Computed values

Within PBE, MoSn<sub>2</sub>S<sub>2</sub>Se<sub>4</sub> in P-3m1 (at 4.5 gigapascals) (remark: doubtful) is found to have a DOS within ~0.2 eV of E<sub>F</sub> of 0.185 states/eV per atom.
GeSi<sub>2</sub>O<sub>6</sub> in C2 was studied in PBE, where its atomic volume equals 14 Å3/atom.
Within PBEsol, ZrSnO<sub>4</sub> in P-4m2 is found to have a calculated lowest direct band-gap energy E<sub>dir</sub> of 1.762 eV.
Within GFN1-xTB (tight binding), 2H-silicon carbide in P6<sub>3</sub>mc (-0.5% [0001] uniaxial strain) is found to have a strain-induced change in total energy of 0.398 meV per atom and a σ<sub>uniaxial</sub> (tensile > 0) of -2.248 GPa.